Computed values

DD-PBE0 on HSE06 geometries gives Ge on Zr's site next to Ge on Zr's site in monoclinic ZrO2 (P21/c) (charge -1, spin 1/2, about C1 symmetry, nucleus: Ge with 5 O at 1.85 to 1.97 Å, part of the defect, 4.15 Å from the atom with the most spin) (remark: this charge is never the stable one; the isotropic part lacks core polarization) an isotropic ⁷³Ge hyperfine coupling a of -2.83 MHz and an axial ⁷³Ge hyperfine coupling b (A∥ = a + 2b) of -0.07 MHz.
rev-vdW-DF2 predicts that the band of the antisymmetric Si-O stretch of O bonded to two Si (one mode per cell) at the reacting site after the step O-SiMe3* + SiH2(NEt2)2 → O-SiH2(NEt2)* + SiMe3(NEt2) (earlier: SiMe3(NMe2) binds at O-H and loses NMe2 as HNMe2) on α-cristobalite SiO₂(101) surface with 4.9 single silanol groups per nm² (1.6 nm² surface cell) (remark: not checked against measurements; the product may have lower forms) has an infrared intensity (per cell, field normal to the surface) of 170 km/mol.
DFT-r2SCAN gives cleavage on the (0001) plane of MoSi2 (P6222) (C40 structure, cut between atomic planes 2.19 Å apart, with Mo and Si outermost on both sides) (remark: treated as a metal, though r2SCAN gives it a small gap) a rigid separation energy (at a rigid opening of 1.05 Å) of 2.982 J/m², a rigid separation energy (at a rigid opening of 1.4 Å) of 3.674 J/m², a rigid separation energy (at a rigid opening of 1.9 Å) of 4.178 J/m², a rigid separation energy (at a rigid opening of 2.6 Å) of 4.450 J/m², a rigid separation energy (at a rigid opening of 3.6 Å) of 4.576 J/m² and a rigid separation energy (rigidly separated, far apart) of 4.623 J/m².
r2SCAN with half a core hole gives an O atom (of a hydroxyl; neighbours Ga at 2.05 Å (which has 6 O), In at 2.26 Å (5 O), In at 2.34 Å (6 O); H at 0.991 Å; 0.99 Å from the defect) at interstitial H (charge +1; as a hydroxyl; nearest metals Ga at 2.7 Å, In at 2.7 Å, In at 2.8 Å, In at 2.9 Å and In at 3.0 Å) in amorphous In-Ga-Zn oxide (In:Ga:Zn = 4:1:1) (remark: such values missed their lab check; a learned potential made the glass; includes a lasting rearrangement of the glass) a shift of the onset of the O K-edge absorption (relative to the same atom without the defect) of 1.87 eV and a shift of the centroid of the O K-edge absorption (relative to the same atom without the defect) of 1.43 eV.
rev-vdW-DF2 on r2SCAN+rVV10 geometries predicts that the reaction Si-O + HBr → Si-Br + H-O of one molecule with one Si-O bond in a-SiOCN (11 at.% H, Si₄₀O₄₀N₁₈C₁₀H₁₄ supercell) (at one 1.67 Å bond selected for a low product energy, attacked Si coordinated by 3 O and 1 C, leaving O by 2 Si, Si–O–Si angle 153°) (remark: not checked against measurements; the glass is a bond-switching model) has an energy of the molecule beside the bond before it reacts (relative to the free gas and the empty glass) of -0.58 eV.
DFT-HSE06 gives the Si_Ga–Zn_Ga center in monoclinic Ga₂O₃ (ground-state configuration in each charge state) (remark: the supercell may bias an open shell's anisotropy; not checked against measurements) a slope of the formation energy with tensile biaxial strain in the (001) plane (charge +1, Fermi level at the valence band top) of -44 meV/% and a slope of the formation energy with tensile strain under uniaxial stress along [100] (charge +1, Fermi level at the valence band top) of -38 meV/%.
optB86b-vdW on r2SCAN geometries predicts that gold replacing nitrogen in Ta4N5 (I4/m) (energetically preferred site among the inequivalent ones) (remark: not checked against measurements) has a solution energy (against bulk Au and N2) of 5.15 eV.
HSE06 ΔSCF on r2SCAN+rVV10 geometries gives an O atom (in CO2; bonded to C, and to Hf of the surface) of reacted CO2 (turned into CH2NO2 (with NH2 from the slab, on Hf)) on aminated monoclinic HfO2(001), with 3.8 bridging NH2 and 3.8 bridging OH per nm² (coverage 0.95 per nm²) (remark: not checked against measurements; the surface is metastable, as it has a lower form; other products may be lower) a core-level O 1s binding-energy shift (relative to O bonded to C in gaseous CO2) of -4.98 eV.
HSE06 on r2SCAN geometries predicts that an O atom (bonded to 2 In and 2 Zn; 3.05 Å from the defect) at interstitial H (charge -1; as H on metal; nearest metals In at 1.9 Å, In at 1.9 Å, In at 2.5 Å, In at 3.1 Å and In at 3.4 Å) in amorphous In-Zn oxide (In:Zn = 2:1) (remark: such values missed their lab check; a learned potential made the glass; the structure isn't a minimum in HSE06; usually not the lowest form at this charge; includes a lasting rearrangement of the glass; the sign means little, as η is near 1) has a quadrupole coupling C_Q of ¹⁷O of -1.48 MHz.
optB88-vdW//rev-vdW-DF2 predicts that the surface reaction HCOOH* → CHOH* + O* over Rh(211) in the presence of 1.7 adsorbed acac groups per nm² (1.78 nm² cell, acac: acetylacetonate) (remark: the same calculation in rev-vdW-DF2 missed its lab check on clean surfaces' barriers) has an activation barrier from the adsorbed reactant of 0.99 eV and a reverse activation barrier from the separately adsorbed products of 1.19 eV.
r2SCAN + Kubo-Greenwood on PBEsol geometries predicts that randomly distributed Pt_Al substitutional defects in Al (Fm3̄m, no. 225) (mean over directions with stationary atoms, 12.0 defects for every 100 sites of the host lattice) has a residual resistivity of 37.5 μΩ cm and a residual resistivity per defect concentration of 3.1 μΩ cm per % of sites.
DD-PBE0 predicts that substitutional Cl at the O site in a-InGaZnO with In:Ga:Zn = 3:2:1 (at E_F = E_CBM, against ½Cl₂ and ½O₂) (remark: a learned potential made the glass; not checked against measurements) has a standard deviation over sites of the formation energy (charge +1) of 0.56 eV.
r2SCAN with half a core hole predicts that an O atom (neighbours Ga at 1.81 Å (which has 4 O), Ga at 1.86 Å (4 O), Ga at 1.93 Å (5 O)) in amorphous In-Ga-O with In:Ga = 1:5 (melt-quench model no. 5, without defects, 1 eV smearing, energy calibration from the experimental ZnO peak position) (remark: such values missed their lab check; a learned potential made the glass) has an onset of the O K-edge absorption (where the cross-section reaches 0.25 Mb) of 533.31 eV, a centroid of the O K-edge absorption (over 528 to 548 eV) of 539.72 eV, a peak energy of the O K-edge absorption (1st of 3 peaks) of 535.5 eV, a peak energy of the O K-edge absorption (2nd of 3 peaks) of 538.2 eV and a peak energy of the O K-edge absorption (3rd of 3 peaks) of 544.4 eV.
transition-state theory with Eckart tunneling on CCSD(T)//ωB97X-D3(BJ) gives the gas-phase protolysis NbF4I + HI → NbF3I2 + HF (remark: the same calculation in ωB97M-V missed its lab check on rates; its basis overbinds saddles with such heavy atoms, so the barrier is probably too low) a log10 of the rate constant in cm³ molecule⁻¹ s⁻¹ (100 °C, high-pressure limit) of -19.1, a log10 of the rate constant in cm³ molecule⁻¹ s⁻¹ (200 °C, high-pressure limit) of -18.0, a log10 of the rate constant in cm³ molecule⁻¹ s⁻¹ (300 °C, high-pressure limit) of -17.2 and a log10 of the rate constant in cm³ molecule⁻¹ s⁻¹ (400 °C, high-pressure limit) of -16.6.
a mean-field microkinetic model on r2SCAN+rVV10//rev-vdW-DF2 (worse than guessing on published processes) gives a two-step thermal ALD cycle Cu(hfac)(cod) → HCOOH depositing Cu on Cu(111) (doses: 10 Pa for 2 s then 100 Pa for 10 s, with 5 s purges, cod: 1,5-cyclooctadiene, hfac: hexafluoroacetylacetonate) (remark: this model missed its lab check; the precursor already loosens a ligand as it lands; the model has no sink for the precursor's carbon, so any that stays limits growth; the window has gaps; near this end, growth that counts as self-limited may still rise with the dose) a lowest temperature of the ALD window (scanned from 50 to 400 °C) of 100 °C.
HSE06 ΔSCF predicts that a Si atom (bonded to 3 C at 1.87 to 2.01 Å; 1.8 Å from the defect's centre; 3.5 Å into the 4H-SiC from the interface at the Si face (0001) of 4H-SiC) at a C vacancy (charge 0; 3.8 Å into the 4H-SiC from the interface at the Si face (0001) of 4H-SiC) in a stack of SiO2 on the polar faces of 4H-SiC (remark: atoms' shifts narrowly missed their lab check; one small model of the interface; the frozen core made Si's shifts 12% too large in test molecules) has a core-level Si 2p binding-energy shift (relative to the same atom without the defect) of -0.17 eV.
DFT-r2SCAN gives an In atom (with a share of the trapped electrons; neighbours O at 2.09, 2.11 and 2.13 Å; nearest metal Zn at 2.74 Å; 1.59 Å from the defect) at an O vacancy (charge 0; the missing O was bonded to 2 In and 1 Zn; nearest metals In at 1.6 Å, Zn at 1.6 Å, In at 2.1 Å, Zn at 2.9 Å and Zn at 3.2 Å) in amorphous In-Zn-O with In:Zn = 1:2 (remark: not checked against measurements; a learned potential made the glass; with the core hole its sign may differ) an initial-state In 1s binding-energy shift (relative to its element's mean in the defect-free film) of 0.56 eV and an initial-state In 1s binding-energy shift (relative to the same atom without the defect) of 0.58 eV.
rev-vdW-DF2//r2SCAN+rVV10 predicts that a neutral In atom on Ga's site in clean GaAs(001)-c(4×4)β, strained by −3.0% in its plane (1.20 nm² supercell) (remark: r2SCAN+rVV10 missed its lab check) has a segregation energy from the ninth atomic layer to the third atomic layer (negative if favourable) of -0.21 eV, a segregation energy from the ninth atomic layer to the fifth atomic layer (negative if favourable) of -0.04 eV and a segregation energy from the ninth atomic layer to the seventh atomic layer (negative if favourable) of -0.03 eV.
DFT-HSE06 gives the Ga_Al–Va_Al center in sapphire (Al₂O₃) (charge -1, spin 1, about C1 symmetry, nucleus: O with 4 Al at 1.86 to 2.01 Å, 2.5 Å from the atom with the most spin) a principal ¹⁷O hyperfine value (smallest in size) of 0.76 MHz, a principal ¹⁷O hyperfine value (middle in size) of 0.91 MHz, a principal ¹⁷O hyperfine value (largest in size) of -25.8 MHz and a core-polarization part of the isotropic ¹⁷O hyperfine coupling of 7.37 MHz.
transition-state theory on HSE06-D3(BJ)//r2SCAN+rVV10 predicts that the reaction GeH3CH3(g) → GeH2CH3* + H* (dissociative adsorption) at neighbouring atoms of two dimers in one row (bare Si and bare Si) on bare Si(001)-2×1 surface (2.36 nm² supercell) (remark: r2SCAN+rVV10 missed its lab check on barriers) has a log10 of the rate constant of crossing the barrier in s⁻¹ (from the adsorbed state, 400 °C) of 8.4 and a log10 of the rate constant of crossing the barrier in s⁻¹ (from the adsorbed state, 600 °C) of 9.3.
DFT-r2SCAN predicts that diffusion of the O interstitial or interstitialcy along the (10-11) twin boundary in WC-type TaN (remark: not checked against measurements) has a segregation energy from the same defect in bulk TaN (negative if bound) of -3.23 eV.
rev-vdW-DF2 gives the band of the C-H stretch of CH3 bonded to N (the highest in wavenumber of 3 such; 2 modes per cell) at the reacting site after the step SiMe3* → SiMe2* + Me* (earlier: SiMe3(NMe2) dissociates at its bond to NMe2) on bare (0001)-oriented Ru (1.0 nm² surface cell) (remark: not checked against measurements; the product may have lower forms) an infrared intensity (per cell, field normal to the surface) of 40 km/mol.
rev-vdW-DF2 gives SiCH₃/IrSi(011) (b < a < c setting, Si-terminated) with 12.7 Si/nm² preadsorbed (supercell area of 1.57 nm²) (remark: the surface itself rearranges) a net Bader charge on the adsorbate of 0.12 e, a work function change on adsorption of -0.32 eV and a highest harmonic wavenumber of the adsorbate of 3014 cm-1.
rev-vdW-DF2 gives subsurface interstitial O under the Al-terminated γ-TiAl(110) surface (indices of the four-atom cell, the most weakly bound atom of an adsorbed layer of 10.2 O atoms/nm² (7 per cell), with the others left on the surface, most stable site up to 2.15 Å deep) (remark: metastable, as a structure with another adatom moved lies lower) a height of O above the clean surface's top atoms of -0.97 Å, a distance from O to the nearest Al of 1.83 Å, a distance from O to the nearest Ti of 2.01 Å, a distance from O to the nearest other O of the layer of 2.61 Å and a Bader charge of O of -1.58 e.